low quartz (silica), defect pair of a hafnium dopant on a silicon site and the hydrogen interstitial, charge 0, spin 1/2, about C1 symmetry, nucleus: O with 2 Si at 1.61 to 1.62 Å, 2.33 Å from the atom with the most spin, mean of 2 alike
functional: PBEsol on HSE06 geometries
remark: this charge is never the stable one
Fermi contact hyperfine coupling a$_{iso}$ of ¹⁷O: -16.1 MHz
anisotropic ¹⁷O hyperfine coupling constant b (A∥ = a + 2b): -5.24 MHz
C$_{Q}$(¹⁷O): -5.03 MHz
N↑ − N↓ in the atom's Voronoi cell: 0.030 electrons